{"formula": "diamond (C)", "case": "Er on C's site", "xc": "HSE06", "remark": "not converged with the cell's size; a charge may not be stable; the host's gap may be too narrow; not checked against measurements; 4f levels left out", "(+/2+) defect level above the top of the valence band [eV]": 0.17, "(+/2+) defect level below the bottom of the conduction band [eV]": 5.13}
{"formula": "CHCCC(ads) → CHC(ads) + C2(ads) on Mo(321)", "xc": "rev-vdW-DF2", "remark": "not checked against measurements", "ΔE_rxn (species adsorbed separately) [eV]": -0.75}
{"formula": "O vacancy with added H near the amorphous Al2O3/amorphous InGaZn4O7 interface", "case": "0.2 Å into the amorphous InGaZn4O7 from interface 2", "xc": "HSE06", "remark": "one site in one model; the passivant doesn't stay bonded at the defect; includes a wider rearrangement of the stack; not checked against measurements", "binding energy versus interstitial H 6.9 Å into amorphous InGaZn4O7, positive if bound, n-type limit with EF at the a-InGaZn4O7 CBM [eV]": 0.12}
{"formula": "gaseous Ga(acac)3⁺", "case": "doublet, cation of: tris(acetylacetonato)gallium", "xc": "ωB97X-D3(BJ)", "shortest center-to-ligand Ga-O distance [angstrom]": 1.899, "longest Ga(center)–O(ligand) distance [angstrom]": 2.114, "narrowest O–Ga–O angle [deg]": 82, "max. bond angle O-Ga-O [deg]": 173}
{"formula": "the reaction AlH(N(CH3)3)* → Al(N(CH3)3)* + H* on Al/Sc-terminated Al3Sc(111)", "xc": "rev-vdW-DF2", "remark": "this method puts whole depositions too far uphill", "ΔE_rxn (species adsorbed separately) [eV]": -0.27}
{"formula": "vanadium nitride (VN)", "sg": "No. 187", "case": "diffusion of interstitial Ru", "xc": "RPBE on r²SCAN geometries", "remark": "not checked against measurements", "E_int − E_min, with E_int for the true interstitial and E_min for the lowest-energy form, on a host site [eV]": 0.72}
{"formula": "intermetallic Li2AuIn", "sg": "No. 216", "case": "averaged over orientations, single crystal with fully diffuse surfaces", "xc": "r²SCAN + a Boltzmann size-effect model", "remark": "not checked against measurements; its bulk resistivity comes from a calculation that missed its lab check", "film resistivity ρ at t = 5 nm, T = 295 K [uOhm cm]": 18.0, "film resistivity ρ at t = 10 nm, T = 295 K [uOhm cm]": 13.6, "film resistivity ρ at t = 20 nm, T = 295 K [uOhm cm]": 11.2, "film resistivity ρ at t = 50 nm, T = 295 K [uOhm cm]": 9.76}
{"formula": "gaseous OsO3F2⁻", "case": "doublet, anion of: difluorotrioxoosmium", "xc": "ωB97X-D3(BJ)", "narrowest O–Os–O angle [deg]": 112, "max. bond angle O-Os-O [deg]": 124}
{"formula": "SiH transfer from adsorbed cyclo[CH(SiH)CHCHCHCH] to the Si-terminated (10-11) surface of hexagonal MoSi2 to leave adsorbed Cp", "xc": "r²SCAN+rVV10//rev-vdW-DF2", "remark": "not checked against measurements", "ΔE_rxn (species adsorbed separately) [eV]": 0.37}
{"formula": "gas-phase reaction CrO2Cl2 → CrOCl2 + O", "xc": "PBE0-D3(BJ)", "d_reactant(Cr-O), leaving ligand [angstrom]": 1.536, "total Wiberg-Mayer bond index to the leaving ligand": 1.91, "relaxed bond stiffness (inverse compliance) of the bond being cleaved [N/m]": 905, "Bader charge of the leaving ligand in the reactant [e]": -0.59, "vertical electronic dissociation energy (unrelaxed fragments) [kJ mol⁻¹]": 401}
{"formula": "hydroxylated α-Al2O3(0001), with 15.3 bridging OH per nm²", "case": "surface Al atom (bonded to 5 O; 1.4 Å below the adsorbate-free surface's top heavy atom) beside the adsorbed product of the step O-MoCl4* + H2O → O-MoCl3(OH)* + HCl (earlier: MoCl5 binds at O-H and loses Cl as HCl), coverage 0.73 per nm²", "xc": "r²SCAN+rVV10", "remark": "the product may have lower forms", "distance from Al to its nearest bonded O neighbour [angstrom]": 1.80, "longest Al–O bond [angstrom]": 1.87}
{"formula": "Mo3Al", "sg": "Pm-3n", "case": "randomly placed Mo atoms on Al sites, 12.0 per 100 lattice sites, or 48% of the Al sites", "xc": "PBEsol", "N(EF) [states/(eV atom)]": 0.62}
{"formula": "Ru(EtCp)2 adsorbed on Ru(0001) precovered with 7.5 NH per nm²", "case": "1.59 nm² cell", "xc": "rev-vdW-DF2", "net atoms-in-molecules (AIM) charge of the adsorbate [e]": -0.05, "Δφ on adsorption [eV]": 0.07, "highest harmonic vibrational frequency of the adsorbate [1/cm]": 3141}
{"formula": "I in place of one Si atom 4.6 Å below the Si-terminated NiSi2(111) surface", "xc": "rev-vdW-DF2", "remark": "this method missed its lab check on pure metals", "E_sub (I from HI(g) − ½H2(g), Si to Si(s)) [eV]": 3.74}
{"formula": "Cu3 cluster adsorbed on clean alpha-MoO3(010)", "case": "lowest form found, unreacted with the surface", "xc": "rev-vdW-DF2", "remark": "the same calculation in r2SCAN+rVV10 missed its lab check; may include a change of the surface itself", "Eb = [n E_adatom/slab − E_cluster/slab − (n − 1) E_slab]/n [eV]": -0.10, "energy to remove one atom from the cluster as an isolated adatom [eV]": -0.45, "energy per atom relative to the bulk metal [eV]": 0.99, "per-atom atomization energy of the supported cluster, to free atoms and the bare surface [eV]": 2.61}
{"formula": "LaScO3 (perovskite)", "case": "(111) film at 0% biaxial strain, space group Pnma", "xc": "PBEsol", "remark": "not checked against measurements; functionals give different space groups", "frequency of the lowest optical mode at Γ in the 20-atom cell without LO-TO splitting [1/cm]": 89, "ω_max(Γ) (optical modes, 20-atom cell, no LO-TO splitting) [1/cm]": 657}